Calculated properties

Calculations on PbSrC4N4S4 (C2) with LDA (remark: doubtful: it includes the strain energy of another functional's geometry) yield a formation energy of -0.21 eV/atom.

With vdW-DF3-opt1, we obtain for MgLaNO (P4/mmm) a shear modulus (Hill average) of 72.47 GPa, a Young's modulus (Hill average) of 182.4 GPa, an elastic constant C11 of 190.2 GPa, an elastic constant C12 of 69.82 GPa, an elastic constant C13 of 86.21 GPa and an elastic constant C33 of 299.0 GPa.

Calculations on Sn2OF2 (C2/m) with r²SCAN (remark: doubtful: it includes the strain energy of another functional's geometry) yield a formation energy of -2.01 eV/atom.

With r²SCAN+SOC, we obtain for NbBa2LiO6 (Fm-3m) (remark: doubtful: a missing or small moment may come from starting with too little spin, or none) a density of states within about 0.2 eV of the Fermi level of 1.248 states/eV per atom.

With HSEsol, we obtain for ScSb2Se2S2Br (C2/m) (remark: doubtful: it includes the strain energy of another functional's geometry) an energy of mixing from ScSb2S4Br and ScSb2Se4Br in the C2/m structure of -12.26 meV/atom.

With GGA-PBEsol, we obtain for Cd2Pt3 (P-3m1) a lowest optical phonon at the zone centre (negative if imaginary) of 39.15 cm⁻¹, a resistivity from phonons at 300 K (in the basal plane) of 7.282 μΩ cm, a resistivity from phonons at 300 K (along c) of 10.13 μΩ cm, an electron-phonon coupling constant λ of 0.261 and an electrons' mean free path at 300 K of 12.50 nm.

Calculations on SrGeP2O8 (C2/m) with GGA-PBEsol yield a lowest optical phonon at the zone centre (negative if imaginary) of 43.14 cm⁻¹.

With optB86b-vdW, we obtain for AlGa2Ni2 (P-3m1) (+1% biaxial strain in the (0001) plane) a volume of 13.9 Å³/atom.

Calculations on GaPd2Y3 (P4/mmm) with PET-OMat-S (machine-learned potential) (remark: without LO-TO splitting) yield a highest zone-center phonon frequency of 171 cm-1.

Calculations on Ti4Ru (I4/m) with GGA-PBEsol yield a volume of 15.5 Å³/atom.

Calculations on CsRbLu2O4 (P-6m2) with GGA-PBEsol yield an elastic constant C13 of 35.98 GPa, an elastic constant C33 of 171.9 GPa, an elastic constant C44 of 29.17 GPa, a Poisson's ratio (Hill average) of 0.267, a longitudinal speed of sound in a polycrystal of 4.497 km/s and a transverse speed of sound in a polycrystal of 2.537 km/s.

With GGA-PBEsol, we obtain for Ta6CN5 (Amm2) a volume of 11.3 Å³/atom.

With LDA, we obtain for FeCo2Si (Fm-3m) a lowest optical phonon at the zone centre (negative if imaginary) of 196.9 cm⁻¹.

Calculations on PdMoHf2 (P4/mmm) with RPA@r²SCAN yield a formation energy of -0.44 eV/atom.

With GGA-PBEsol, we obtain for Al3In2As3P2 (R3m) (+1% biaxial strain in the (0001) plane) (remark: without LO-TO splitting) a highest zone-center phonon frequency of 437 cm-1.

Calculations on SnPbIn2Rb2 (P4mm) with MACE-MPA-0 (machine-learned potential) yield a volume of 38.2 Å³/atom.